Computed values

In experiments on AlAs (zincblende, F-43m), the electron affinity is 3.5 eV (298 K). We ran DFT-PBE on a (11-20)-oriented surface of wurtzite aluminium arsenide in P6_3mc, hexagonal (16.2 Å film) and found that its E_vac − E_CBM is 3.79 eV.
We ran DFT-PBEsol on a (100)-oriented surface of Ag4TiS4 in I-42m, tetragonal (5.9 Å film) and found that its nearest-neighbor distance averaged over all atoms is 2.343 Å, its separation of the film's two opposite outermost atomic planes is 6.508 Å and its shortest interatomic distance d_min is 2.261 Å.